Computed values

DFT-LDA predicts that tetragonal Ca₄Sn₂N (calcium tin nitride) (I4₁/amd, no. 141) has an average DOS within approximately ±0.4 eV of the Fermi level of 0.468 states/eV per atom. DFT (PBEsol) gives Si_Bi in cubic Ag₄BiSb (silver bismuth antimonide) (F-43m, no. 216) (1 of 4 replaced) an average DOS within approximately ±0.4 eV of the Fermi level of 0.381 states/eV per atom. HSE06 hybrid DFT gives monoclinic Hf₂ZrNi₂Si₃ (hafnium zirconium nickel silicide) (C2/m, no. 12) an average DOS within approximately ±0.4 eV of the Fermi level of 0.362 states/eV per atom. HSE06 hybrid DFT predicts that HfNbTi3C5 (R3m) has an average DOS within approximately ±0.4 eV of the Fermi level of 0.165 states/eV per atom. r2SCAN+SOC predicts that Sn_Al (site 1 of 3) in tetragonal intermetallic RuCu₄Al₁₀ (I4/mmm, no. 139) (1 of 20 replaced) has an average DOS within approximately ±0.4 eV of the Fermi level of 0.348 states/eV per atom. r2SCAN+rVV10 gives Ca_Ba in orthorhombic Ba₂Au₃SnSb₄ (barium gold tin antimonide) (C222, no. 21) (1 of 6 replaced) an average DOS within approximately ±0.4 eV of the Fermi level of 0.306 states/eV per atom. r2SCAN+D3(BJ) gives P_S (site 2 of 2) in trigonal Pt₃S₂Se₂Te₂ (P3m1, no. 156) (1 of 8 replaced) an average DOS within approximately ±0.4 eV of the Fermi level of 0.259 states/eV per atom. HSE06 hybrid DFT predicts that Zn_Mg in tetragonal intermetallic MgGa₂ (I4/mmm, no. 139) (1 of 9 replaced) has an average DOS within approximately ±0.4 eV of the Fermi level of 0.347 states/eV per atom. mBEEF gives Mg_Ca (next to 8 Au, 4 Bi and 2 Ca) in hexagonal intermetallic Ca₂Au₃Bi (P6/mmm, no. 191) (dopant: Mg, 25%) (remark: doubtful) an average DOS within approximately ±0.4 eV of the Fermi level of 0.303 states/eV per atom. DFT (PBEsol) gives trigonal intermetallic Fe₃Co₂Ni₅ (P3m1, no. 156) an average DOS within approximately ±0.4 eV of the Fermi level of 1.294 states/eV per atom, a spin polarisation in the vicinity of the Fermi level of -34.68 % and a maximum local spin moment of 2.366 μ_B. DFT (PBEsol) predicts that tetragonal MgAg₂AsS₄ (I-4, no. 82) has an average DOS within approximately ±0.4 eV of the Fermi level of 0.307 states/eV per atom. DFT-LDA predicts that a neutral V vacancy (site 1 of 3) in V5Cr (Cmmm) (24-atom cell) has an average DOS within approximately ±0.4 eV of the Fermi level of 1.444 states/eV per atom. HSE06 hybrid DFT predicts that Mg substituting for In in AuAgIn (I4mm) (11.1% Mg) has an average DOS within approximately ±0.4 eV of the Fermi level of 0.259 states/eV per atom. vdW-DF-cx predicts that neutral Rh_Fe in tetragonal BaFeRhP₂ (barium iron rhodium phosphide) (I-4m2, no. 119) (25-atom supercell) has an average DOS within approximately ±0.4 eV of the Fermi level of 0.537 states/eV per atom. r2SCAN meta-GGA predicts that neutral Al_Pt in rhombohedral intermetallic CoPt₂Al₄ (R-3m, no. 166) (28-atom supercell) has an average DOS within approximately ±0.4 eV of the Fermi level of 0.323 states/eV per atom. DFT-LDA predicts that orthorhombic Co₂WGe₂ (cobalt tungsten germanide) (Fmmm, no. 69) has an average DOS within approximately ±0.4 eV of the Fermi level of 0.844 states/eV per atom. DFT (PBEsol) gives Sn_In in cubic intermetallic ZrNi₄In (F-43m, no. 216) (dopant: Sn, 12.5%) an average DOS within approximately ±0.4 eV of the Fermi level of 0.842 states/eV per atom. SG4 gives rocksalt cadmium oxide an average DOS within approximately ±0.4 eV of the Fermi level of 0.287 states/eV per atom. optB88-vdW predicts that Pt substituting for Ga in Ti2GaC MAX phase (P63/mmc) (1 in 8) has an average DOS within approximately ±0.4 eV of the Fermi level of 0.501 states/eV per atom. DFT (PBEsol) predicts that a neutral Co-on-Fe antisite (site 1 of 2) in ZrFeCo2 (C2/m) (36-atom cell) (remark: doubtful: it relaxed to a cell whose proportions differ from the given one's by over 8%) has an average DOS within approximately ±0.4 eV of the Fermi level of 1.231 states/eV per atom, a spin polarisation in the vicinity of the Fermi level of -21.15 %, a cell spin magnetic moment of 23.31 μ_B and a maximum local spin moment of 1.940 μ_B. TM gives rhombohedral intermetallic Sr₂Ir₃Rh (R-3m, no. 166) an average DOS within approximately ±0.4 eV of the Fermi level of 0.969 states/eV per atom. r2SCAN meta-GGA gives neutral Pd_Cd in tetragonal Pd₅CdP (palladium cadmium phosphide) (P4/mmm, no. 123) (28-atom supercell) an average DOS within approximately ±0.4 eV of the Fermi level of 0.456 states/eV per atom. vdW-DF2 gives Ca substituting for Ba (4-fold site) in Ba5SrMg4 (P4/mmm) (1 in 20) an average DOS within approximately ±0.4 eV of the Fermi level of 1.108 states/eV per atom. r2SCAN+SOC predicts that Sc substituting for Ta in θ-TaN (P-6m2) (1 in 18) has an average DOS within approximately ±0.4 eV of the Fermi level of 0.260 states/eV per atom.